DFT results

compound & symmetry & system & functional & valence band maximum below the vacuum level [eV] \\
\hline
chalcopyrite copper gallium diselenide(110) surface & - & film thickness 10.1 Å & HSEsol & 5.98 \\
rutile germanium dioxide(100) surface & - & film thickness 11.1 Å & GGA-PBEsol & 8.35 \\
Tl$_{2}$FeGeTe$_{4}$(100) surface & I$\bar{4}$2m & film thickness 8.2 Å & GGA-PBEsol & 4.84 \\
AlBN$_{2}$(11$\bar{2}$0) surface & P3m1 & film thickness 8.6 Å & DFT-LDA & 5.42 \\
In$_{2}$GaP$_{3}$(100) surface & I$\bar{4}$m2 & film thickness 6.1 Å & RPBE & 5.09 \\
AlTaO4 & Pbcn & (010) surface, 5.6 Å film & HSE06@PBE & 8.79 \\
KYS2 & R-3m & (11-20) surface, 8.1 Å film & GGA-PBEsol & 4.73 \\
Cu2InAlO4 & P-3m1 & (11-20) surface, 6.1 Å film & GGA-PBEsol & 4.76 \\